| formula | symmetry | system | functional | electronic permittivity, as AMSET was given it |
|---|---|---|---|---|
| La3Au3Bi4 | I-43d | temperature: 300, bands: hse06, carriers: holes, doping: 19 | perturbation theory (r2SCAN) | 28.4 |
| cubic Au2S (digold sulfide) | #224 | temperature: 600, bands: hse06, carriers: holes, doping: 19 | perturbation theory (r2SCAN) | 6.9 |
| tetragonal InRhS3 | #141 | temperature: 600, bands: hse06, carriers: electrons, doping: 19 | perturbation theory (r2SCAN) | 10.0 |
| cubic Ca6CBi2 | #225 | temperature: 900, bands: hse06, carriers: holes, doping: 19 | perturbation theory (r2SCAN) | 13.4 |